{"compound": "monoclinic YLiRbCl5", "space_group": "C2/c, No. 15", "method": "r2SCAN+rVV10 shifted to the HSE06 gap", "refractive index at 589 nm (at 4° from c)": 1.65, "refractive index at 589 nm (nearly perpendicular to the bc plane)": 1.66, "refractive index at 589 nm (along b)": 1.67}
{"compound": "triclinic KAuS2O8", "space_group": "P-1, No. 2", "method": "DFT (r2SCAN)", "nearest neighbours (S–O) [Å]": 1.44, "nearest neighbours (Au–O) [Å]": 2.00, "nearest neighbours (K–O) [Å]": 2.86}
{"compound": "CaLa2S4", "space_group": "I-42d", "method": "DFT (r2SCAN)", "quadrupole coupling size (La) [MHz]": 38.1, "highest NQR line (La) [MHz]": 8.14, "field gradient Vzz (S) [×10²¹ V/m²]": -1.73, "field gradient's asymmetry (S)": 0.58, "quadrupole coupling size (S) [MHz]": 2.90, "highest NQR line (S) [MHz]": 1.53}
{"compound": "CaAl2Si2-type Mg2BaAs2", "method": "r2SCAN + SOC", "valence split off energy [eV]": 0.29, "valence spin splitting [meV]": 0.00, "valence spin splitting coefficient α [eV Å]": 0.00, "conduction spin splitting [meV]": 0.00, "conduction spin splitting coefficient α [eV Å]": 0.00}
{"compound": "Ag2CdSiTeS3", "space_group": "Cm", "method": "DFT (r2SCAN)", "band centre from the valence band top (filled shells, Te 5s) [eV]": -11.16, "electrons per atom (filled shells, Te 5p)": 4.7, "band centre from the valence band top (filled shells, Te 5p) [eV]": -2.46, "electrons per atom (filled shells, S 3p)": 4.9, "band centre from the valence band top (filled shells, S 3p) [eV]": -3.59}
{"compound": "monoclinic AcCN2F", "space_group": "P21/m, No. 11", "method": "DFT (r2SCAN)", "mean Bader basin volume (Ac) [Å³]": 21.3, "mean Bader basin volume (C) [Å³]": 6.5, "mean Bader basin volume (N) [Å³]": 16.6, "mean Bader basin volume (F) [Å³]": 12.3}
{"compound": "tetragonal SnMgY", "space_group": "I4/mmm, No. 139", "method": "DFT (r2SCAN)", "absorption of a small sphere in water (400 to 700 nm) [μm²/μm³]": 14, "absorption of a small sphere in water (700 to 1350 nm) [μm²/μm³]": 7.1}
{"compound": "orthorhombic Pd3La2P", "space_group": "Fmmm, No. 69", "method": "DFT (r2SCAN)", "electrons per atom (filled shells, P 3p)": 3.7, "band centre from the Fermi level (filled shells, P 3p) [eV]": -3.30}
{"compound": "ScInIrO6", "space_group": "P-31c", "method": "DFT (r2SCAN)", "hole mass (in the ab plane) [m_e]": 5.0, "hole mass (along c) [m_e]": 2.1}
{"compound": "orthorhombic Al3Cu3Zr2Hf", "space_group": "Amm2, No. 38", "method": "DFT (r2SCAN)", "remark": "metallic, and in good metals electrons carry most of the heat", "bulk over shear modulus": 1.67, "longitudinal sound speed [km/s]": 5.85, "transverse sound speed [km/s]": 3.38, "mean sound speed [km/s]": 3.75, "Debye temperature [K]": 440, "minimum lattice thermal conductivity [W/(m K)]": 1.1}
{"compound": "monoclinic FeBa2N2", "space_group": "C2/m, No. 12", "method": "hybrid DFT (HSE06)", "calculated band gap [eV]": 0.9}
{"compound": "Co3(C4O4)2(OH)2", "space_group": "C2/m", "method": "DFT (r2SCAN)", "effective density of valence states at 300 K [per cm³]": 1.4e+20, "distance to the next valence band of its spin [eV]": 0.25, "distance to the valence top of the other spin [eV]": 0.31}